DFT results

Experiment gives Al2O3 (phase not stated) a mean surface energy of 0.905 J/m² (face). r2SCAN meta-GGA predicts that the (0001) surface of Al2O3 (P3121) (5.5 Å film) (remark: doubtful: it includes the strain energy of another functional's geometry) has a surface energy of 1.60 J/m2.

DFT-LDA predicts that an ultrathin sheet of TiSn2S6 (C2/m) (1-layer slab) has an ionization energy of 6.49 eV.

DFT-LDA predicts that H2YGaO4 (Pm) has a mean electron mass of 0.41 m_e.

DFT (PBEsol) predicts that Li2TaNbO6 (R-3) has an elastic Debye temperature of 609.6 K.